Simulation summary

the C(CHC)CCCHCH ring adsorbed on Rh(211) was studied in r2SCAN+rVV10//rev-vdW-DF2 (remark: the same calculation in rev-vdW-DF2 missed its lab check; the slab's lower magnetic state isn't used), where its E_form using CH4 gas and H2 gas as references equals 7.99 eV.
Within PBE0-D3(BJ)//ωB97X-D3(BJ), the gas-phase dissociative ionization e⁻ + InMe2(NCO) → InMe2 + NCO⁺ + 2 e⁻ (remark: not checked against measurements) is found to have a thermochemical threshold E_th(0 K) of 15.83 eV.
MoO2Cl2 adsorbed on clean Co(0001) surface (surface cell area 0.84 nm²) was studied in transition-state theory on r2SCAN+rVV10, where its activation energy for molecular desorption from the Arrhenius equation at 250 °C equals 2.67 eV, its log10 of the pre-exponential factor for molecular desorption in s⁻¹ at 250 °C equals 17.6, its 150 °C rate constant for desorption as the intact molecule, as log10(k/s⁻¹) equals -14.2, its 250 °C rate constant for desorption as the intact molecule, as log10(k/s⁻¹) equals -8.1, its 350 °C rate constant for desorption as the intact molecule, as log10(k/s⁻¹) equals -4.0 and its 450 °C rate constant for desorption as the intact molecule, as log10(k/s⁻¹) equals -1.1.
Within RPA@PBEsol//r2SCAN+rVV10, AlMe2Cl adsorbed on hydroxylated anatase TiO2(001), with 4.7 terminal OH per nm² (intact molecule, surface coverage 0.78 nm^-2) (remark: not checked against measurements; the real surface's reconstruction is left out; counts from the monomer, though the vapour can be largely dimers; at best metastable, as a reacted form is lower in r2SCAN+rVV10) is found to have an adsorption energy (negative if bound) of -1.50 eV.
Within BEEF-vdW on rev-vdW-DF2 geometries, an ordered monolayer of the thiol C8H18S (R-SH → RS* + H*, R = octyl, H* on a surface anion) on bare (-111)-oriented monoclinic HfO2 surface (remark: not checked against measurements; a small difference, which magnifies errors; at one density or more, protons moved, so the layer isn't quite the equation's product) is found to have an energy change per molecule added on taking the packing density from 2.29 to 4.58 per nm² (negative if energy is released) of -0.6 eV.
Within HSE06 on r2SCAN geometries, an O atom (neighbours Ga at 1.82 Å (which has 3 O), Zn at 1.91 Å (4 O), Zn at 1.92 Å (4 O); 2.76 Å from the defect) at an O vacancy (charge +1; the missing O was bonded to 2 Ga and 1 Zn; nearest metals Ga at 1.8 Å, Ga at 2.0 Å, Zn at 2.6 Å, Zn at 3.0 Å and Zn at 3.4 Å) in amorphous gallium zinc oxide with an atomic Ga:Zn ratio of 1:5 (remark: not checked against measurements; a learned potential made the glass; this form is never the stable one in HSE06) is found to have an isotropic component of the ¹⁷O hyperfine tensor of -59.2 MHz, a ¹⁷O hyperfine coupling A_xx (smallest-magnitude principal value) of -44.8 MHz, an intermediate-magnitude principal component of the oxygen-17 hyperfine interaction of -45.6 MHz and a ¹⁷O HFC tensor principal value of greatest magnitude of -87.1 MHz.
Within r2SCAN+rVV10//rev-vdW-DF2, CH2CC on Al-terminated θ-CuAl2(001) (remark: the same calculation in rev-vdW-DF2 missed its lab check; the surface itself rearranges) is found to have an E_form using CH4 gas and H2 gas as references of 4.27 eV.
Within r2SCAN+rVV10, the band of the O-H stretch of weakly hydrogen-bonded OH bonded to two Zr (one mode per cell) at the reacting site after the step O-H* + HfCl4 → O-HfCl3* + HCl on hydroxylated m-ZrO2(-111) with 4.5 bridging OH/nm² (1.3 nm² surface cell) (remark: such values missed their lab check in r2SCAN+rVV10; the product may have lower forms) is found to have an ω_harm of 3669 cm^-1 and a vibrational wavenumber in the harmonic approximation with hydrogen exchanged for deuterium of 2671 cm^-1.
Within DFT-r2SCAN, the Sc adatom on Al-terminated L12 Al3Sc(210) (ideal cut, lowest-energy termination) (remark: not checked against measurements; uses lower magnetic states in which it wasn't relaxed; this ideal face wouldn't be stable in equilibrium) is found to have an effective formation energy E_f,eff at T = 300 °C, referenced to the stoichiometric bulk of -0.06 eV.
Within r2SCAN + transition-state theory with a kT/h prefactor, a Si dangling bond (backed by three C) near the interface of SiO2 on the polar faces of 4H-SiC (model 3) (0.6 Å into the 4H-SiC from interface 1, the Si face, (0001), of 4H-SiC against SiO2, total charge 0, reaction: Si-H → bare Si + H in a nearby bond) (remark: one path at one site in one model; the bonds that change differ from those named; the same calculation in HSE06 missed its lab check) is found to have a decadic logarithm of the forward rate constant in 1/s, corrected for zero-point energy, at 125 °C of -41.1, a decadic logarithm of the forward rate constant in 1/s, corrected for zero-point energy, at 400 °C of -18.8, a log10(k_rev/s⁻¹) with zero-point energy correction at 125 °C of 10.2 and a log10(k_rev/s⁻¹) with zero-point energy correction at 400 °C of 11.5.
Within r2SCAN+rVV10, Sn(NMe2)4 adsorbed on Si(100)-(2×1), with one Cl on each dimer atom (intact molecule, surface coverage 0.85 nm^-2) (remark: the gap nearly closes, so it's sensitive to the cell and method; at best metastable, as a reacted form is lower in r2SCAN+rVV10) is found to have a slab deformation energy of 0.00 eV, an adsorbate distortion energy of 0.00 eV, an interaction energy (E_int) of the distorted fragments, adsorbate and surface of -0.56 eV and a nonlocal vdW term of the adsorption energy of -0.42 eV.
the gas-phase dissociation RhMe(CO)2⁻ → RhMe(CO)⁻ + CO was studied in ωB97M-V//ωB97X-D3(BJ) (remark: not checked against measurements), where its 0 K dissociation energy equals 1.21 eV.
Within r2SCAN+rVV10, the band of the bend of OH bonded to Si (the lower in wavenumber of 2 such; one mode per cell) at the reacting site after the step O-H* + O-SiMe2(NMe2)* → (O)2SiMe2* + HNMe2 (earlier: SiMe2(NMe2)2 binds at O-H and loses NMe2 as HNMe2) on a-SiO2 (4.1 OH/nm²) (1.5 nm² surface cell) (remark: such values missed their lab check in r2SCAN+rVV10; one small patch, and a learned potential made the glass; the product may have lower forms) is found to have an ω_harm of 849 cm^-1.
a single Au adatom at an A step (with a square microfacet) of Al(111) was studied in transition-state theory on r2SCAN+rVV10 (remark: this method missed its lab check on barriers), where its terrace diffusion hop rate per path at 25 °C equals 6.1e+09 s⁻¹, its terrace diffusion hop rate per path at 100 °C equals 1.8e+10 s⁻¹ and its terrace diffusion hop rate per path at 250 °C equals 6.4e+10 s⁻¹.
Within ωB97X-D3(BJ), the gas-phase oxidative-addition pathway from PtCl2(CO)2 + CH3CH2I to Pt(C2H5)Cl2I(CO)2 is found to have a reaction entropy ΔS_r (298 K, 1 bar) of -168.7 J/(mol K) and a ZPE contribution to the enthalpy of reaction of 2.4 kJ/mol.
Hf replacing Al in 2H-aluminum nitride ([defect] = 1×10²⁰ cm⁻³, q = +1, ignoring scattering from mobile carriers) was studied in PBEsol (partly with r2SCAN force constants) + T-matrix and Boltzmann transport (remark: the same calculation in r2SCAN missed its lab check on dopants that give free carriers; the defect's scattering is probably a little low), where its average phonon-defect scattering rate at 2 THz equals 13 ns⁻¹, its average phonon-defect scattering rate at 3 THz equals 410 ns⁻¹, its average phonon-defect scattering rate at 4 THz equals 330 ns⁻¹, its average phonon-defect scattering rate at 6 THz equals 84 ns⁻¹, its average phonon-defect scattering rate at 8 THz equals 85 ns⁻¹ and its average phonon-defect scattering rate at 12 THz equals 71 ns⁻¹.
Within TASK on r2SCAN geometries, 4H-SiC (P63mc) at a substitutional Sn doping level of 7.6×10²⁰/cm³ (1.56% of C lattice sites) (periodic neutral impurity centers of 3m symmetry, hexagonal site with a first shell of 4 Si, pristine r2SCAN lattice vectors, non-SOC calculation) (remark: not checked against measurements; another form is close in energy, and other methods may prefer it) is found to have an electron–dopant coupling strength (RMS matrix element × cell volume, Δk = 1.18 Å⁻¹, 0.00 eV from the CB edge) of 110 eV Å³.
a single gas-phase pair of neutral Cl and Ir atoms (lowest state found, E(AB) − E(A) − E(B)) was studied in scalar-relativistic CCSD(T) (remark: not checked against measurements), where its interatomic potential at 0.4 Å equals 3534.1 eV, its interatomic potential at 0.45 Å equals 2492.0 eV, its interatomic potential at 0.5 Å equals 1794.3 eV, its interatomic potential at 0.6 Å equals 994.1 eV, its interatomic potential at 0.7 Å equals 587.0 eV and its interatomic potential at 0.8 Å equals 354.7 eV.
Within harmonic transition-state theory on r2SCAN+rVV10//rev-vdW-DF2, bond scission in SiHI3* yielding SiHI2* + I* on hexagonal MoSi2(10-11) terminated by Si atoms (remark: the same calculation in rev-vdW-DF2 missed its lab check on barriers; the surface itself rearranges; an adsorbate has partly split; the saddle is mainly another motion than the bond's breaking; further bonds break past the saddle) is found to have a common logarithm of the rate constant of the back reaction in s⁻¹ per site, at 300 °C and unit coverages of -3.8.
single Sc atom on bicrystalline freestanding monolayer h-BN, 21.8° tilt boundary, 5-7 ring structure with B-B bonds (at the highest point of the minimum-energy path through the sheet) was studied in r2SCAN+rVV10, where its structural deformation energy of the sheet equals 7.66 eV.
Within r2SCAN with semicore states, an O atom (bonded to 2 In and 2 Zn at 1.95 to 2.24 Å) in low-density non-crystalline InGaZnO4 (mass density 5.24 g/cm³) (quenched structure 6, no defects) (remark: such values missed their lab check; a learned potential made the glass) is found to have a ¹⁷O C_Q of 1.74 MHz.
Within DFT-r2SCAN, a Ti interstitial in 4H-silicon carbide (total magnetic moment 3 μB for q = +1 and 2 μB for q = 0) (remark: the spin is unsure; such values missed their lab check) is found to have a PL FWHM (0 K, hole capture, initial charge 0) of 0.34 eV.
The reaction Si-H + H2S → Si-SH + H2 of one molecule with one Si-H bond in Si36N22C28H54 model of a-SiCN:H at 39 at% H (local environment of one 1.49 Å bond selected for an energetically low transition state: target Si linked to 1 H, 2 N and 1 C, outgoing H to 1 Si) was studied in r2SCAN+rVV10 (remark: this method missed its lab check on reaction energies; the glass is a bond-switching model), where its final-state energy relative to the free reactant molecule and pristine glass (by-product in the gas phase, negative if exoergic) equals -0.62 eV.
a bilayer of WSSe (S-W-Se from the bottom) on MoSSe (Se-Mo-S from the bottom) sliding from AbA BcB to AbA CaC stacking (registry given bottom first, anions in caps, strained to a shared lattice constant a) was studied in DFT (LDA) (remark: not checked against measurements), where its lattice constant a equals 3.186 Å, its change in the electrostatic potential offset (upper vacuum plateau minus lower) equals 196.6 mV, its magnitude of ΔP_2D/2 on switching (out-of-plane dipole per unit area) equals 0.870 pC/m, its sliding energy barrier from AbA CaC stacking equals 21.22 meV per unit cell, its barrier height per area ΔE/A for sliding out of AbA CaC stacking equals 2.414 meV Å⁻² and its sliding barrier (out of AbA BcB stacking) equals 19.24 meV per unit cell.